DFT results

r²SCAN run on PtAg (R-3m, #166), (10-11) facet, 9.6 Å thin film finished: surface formation energy = 1.38 J m-2
PBEsol run on Pt3Cu4Al (R3m, #160), (11-20) facet, 5.4 Å thin film finished: surface formation energy = 1.85 J m-2
PBEsol run on LiAuP2 (C2/m), (010) surface, 4.8 Å film finished: surface formation energy = 0.47 J m-2
r²SCAN run on Mg3La3PdAu2 (P-62m, #189), (10-10) facet, 20.1 Å thin film finished: surface formation energy = 1.07 J m-2
PET-OMAD-S (machine-learned potential) run on SrCa2Te3 (P-3m1, #164), (10-10) facet, 11.8 Å thin film finished: surface formation energy = 0.87 J m-2
r²SCAN run on Y4ZnAl (P4/mmm, #123), (101) facet, 10.1 Å thin film finished: surface formation energy = 1.36 J m-2
HSE12s run on Na2PdH6 (Fm-3m), (111) surface, 8.3 Å film (remark: doubtful: it includes the strain energy of another functional's geometry) finished: surface formation energy = 0.17 J m-2
PBEsol run on Tl2MnSnTe4 (I-42m, #121), (100) facet, 8.4 Å thin film (remark: not the ground state) finished: surface formation energy = 0.20 J m-2
r²SCAN run on Au3Sn2Bi2 (C2/m), (110) surface, 12.1 Å film finished: surface formation energy = 0.60 J m-2
MS1 run on Ir8Pd (I4/mmm, #139), (100) facet, 8.1 Å thin film (remark: doubtful: it includes the strain energy of another functional's geometry) finished: surface formation energy = 3.36 J m-2
PET-MAD-S 1.6 (machine-learned potential) run on BaSr2Mg2In2 (R-3m, #166), (11-20) facet, 7.8 Å thin film finished: surface formation energy = 0.62 J m-2
HISS run on InGaS2 (C2/c), (010) surface, 11.9 Å film (remark: doubtful: it includes the strain energy of another functional's geometry) finished: surface formation energy = 0.25 J m-2
r2SCAN+SOC run on PdAuAg (C2), (100) surface, 9.2 Å film (remark: doubtful: it includes the strain energy of another functional's geometry) finished: surface formation energy = 1.15 J m-2
LDA run on AgIn8 (I4/mmm, #139), (100) facet, 14.7 Å thin film (remark: doubtful: it includes the strain energy of another functional's geometry) finished: surface formation energy = 0.53 J m-2
r²SCAN run on LaZnAs2 (P4/nmm, #129), (100) facet, 8.1 Å thin film finished: surface formation energy = 0.57 J m-2
PET-OMat-S (machine-learned potential) run on Cd5Se3Te2 (I-4m2, #119), (100) facet, 8.8 Å thin film finished: surface formation energy = 0.21 J m-2